Computed values

| Formula | Case | Theory | Remark | Result |
|---|---|---|---|---|
| aqueous cleavage of the Si-Si bond of SiH2(OH)-SiH2BH3⁻ (a cluster model of boron-doped silicon) by water | extra explicit H2O: 3, medium: pure water, mechanism: direct with no adduct | PBE0-D3(BJ)/SMD//B3LYP-D4 | this method missed its lab check; the change with temperature is unreliable | log10 of the Eyring rate per bond in s⁻¹ (80 °C, in pure water) -13.3; log10 of the Eyring rate per bond in s⁻¹ (160 °C, in pure water) -10.2 |
| the aqueous oxidation of the Ge-Ge bond of GeH(GeH3)(OH)-GeH3 (a cluster model of germanium) by peracetic acid | 3 further explicit waters, etchant at 1 mol/L, multistep oxidation | LC-ωPBE-D3(BJ)/SMD//B3LYP-D4 | this method missed its lab check; the change with temperature is unreliable; ωB97M-V's barriers for Ge and SiGe are far above those from measured etch rates | log10 of the Eyring rate per bond in s⁻¹ (80 °C, 1 mol/L of etchant) -8.0 |
| the aqueous cleavage of the Si-O bond of Si(CH3)-O at a corner of the cage Si4O6, whose other corners bear H (a cluster model of a low-k organosilicate) by HF2⁻ | 3 further explicit waters, etchant at 1 mol/L, associative path | r2SCAN-D4/SMD//B3LYP-D4 | this method missed its lab check; the change with temperature is unreliable | log10 of the Eyring rate per bond in s⁻¹ (80 °C, 1 mol/L of etchant) 4.7 |
| breaking of the Ge-Si bond in a cluster model of SiGe, GeH(OH)$_{2}$-SiH$_{3}$, on reaction with HF in the aqueous phase | plus 3 explicit H2O, etchant conc. 1 M, proceeding associatively | PBE0-D3(BJ)/SMD//B3LYP-D4 | this method missed its lab check; the change with temperature is unreliable; ωB97M-V's barriers for Ge and SiGe are far above those from measured etch rates | log10 of the Eyring rate per bond in s⁻¹ (80 °C, 1 mol/L of etchant) -10.9 |
| wet-etch step in which aqueous F⁻ breaks the Al-O bond of the Al$_{2}$O$_{3}$ cluster model AlF$_{2}$(H$_{2}$O)-OAl(OH)$_{2}$(H$_{2}$O) | pathway with the entering group first bound to the metal, at 1 M etchant with 3 more explicit waters | PBE0-D3(BJ)/SMD//B3LYP-D4 | this method missed its lab check; the change with temperature is unreliable; the metal has fewer neighbors than in many solids, so may react far more easily than its film; the metal may hold too few waters; ωB97M-V's barriers on metals are below measured ones; forms with a further bridge, which can be much lower, were left out | log10 of the Eyring rate per bond in s⁻¹ (80 °C, 1 mol/L of etchant) 7.7 |
| Si–N bond rupture upon HF attack on the silicon nitride model compound Si(OH)$_{3}$-NHSiF$_{3}$ in aqueous media | plus 3 explicit H2O, etchant conc. 1 M, proceeding associatively | r2SCAN-D4/SMD//B3LYP-D4 | this method missed its lab check; the change with temperature is unreliable; ωB97M-V's Si-N barriers are far below those from measured etch rates | log10 of the Eyring rate per bond in s⁻¹ (80 °C, 1 mol/L of etchant) 3.9 |
| Si–O bond cleavage by H2O in the PSG cluster model Si(OH)$_{3}$-OPO(OH)$_{2}$ in aqueous solution | in neat water with 3 additional explicit waters, associative route | DLPNO-CCSD(T)/CBS//B3LYP-D4 plus ωB97M-V/SMD solvation | this method missed its lab check; the change with temperature is unreliable | log10 of the Eyring rate per bond in s⁻¹ (80 °C, in pure water) 5.5; log10 of the Eyring rate per bond in s⁻¹ (160 °C, in pure water) 5.6 |
| H$_{3}$PO$_{4}$ attack on Ge(GeH$_{3}$)$_{3}$–OH (molecular model of germanium) in water with cleavage of the Ge–O bond | plus 3 explicit H2O, etchant conc. 1 M, proceeding associatively | LC-ωPBE-D3(BJ)/SMD//B3LYP-D4 | this method missed its lab check; the change with temperature is unreliable; rough, as its top isn't a saddle | log10 of the Eyring rate per bond in s⁻¹ (80 °C, 1 mol/L of etchant) 4.2; log10 of the Eyring rate per bond in s⁻¹ (160 °C, 1 mol/L of etchant) 4.0 |